Computed values

1. CaF2 in #225, Na replacing Ca (NaCa), charge -1, atom: Ca with 8 F at 2.30 to 2.38 Å, 3.8 Å from the defect: r2SCAN ΔSCF (remark: such values missed their lab check, which had only other elements) Ca 2p XPS chemical shift relative to the defect-free host -0.55 eV, initial-state contribution to the Ca 2p core-level shift relative to the perfect crystal -0.54 eV, ΔE_B(Ca 2p) due to final-state effects (vs. the pristine host) -0.01 eV